With PBE, we obtain for the (110) Ti2CN surface in P4/mmm, tetragonal (10.7 Å slab) an E_vac − EF of 3.48 eV.

With PBE+D3(BJ), we obtain for Sn3SSe5 in P3m1, trigonal a cell parameter a of 3.811 angstrom and a unit-cell edge length c of 18.12 angstrom.

Calculations on the (010) TaMo surface in Cmmm, orthorhombic (14.0 Å slab) with PBE yield an E_surf of 2.52 J m⁻².

With PBE, we obtain for a Zn_Ga center (site 1 of 4) in InGa2P3 in Cm, monoclinic (doped with 25% zinc) a calculated max. energy gap near EF of 1.073 eV and a calculated HOMO-LUMO gap of 0.000 eV.

Calculations on a Sb_Se center in TaWS3Se in P3m1, trigonal (1/4 substitution) with r2SCAN+rVV10 (remark: doubtful: it includes the strain energy of another functional's geometry) yield a substitution energy E_sub of 2.31 eV.

With PBE+D3, we obtain for the (111) Cs2SnI6 double perovskite surface (20.9 Å slab) (remark: doubtful: it includes the strain energy of another functional's geometry) an E_surf of 0.15 J m⁻².

Calculations on the (100) LaAlO3 surface in I4/mcm, tetragonal (10.8 Å slab) with PBE yield an E_surf of 1.17 J m⁻².

Measurements on the (110) surface of AlSb (F-43m) find an electron affinity of 3.65 eV (single crystal, (110) face, photoelectric threshold minus gap). Calculations on the (110) surface of AlSb in F-43m (8.7 Å film) with LAK yield an electron affinity of 3.79 eV.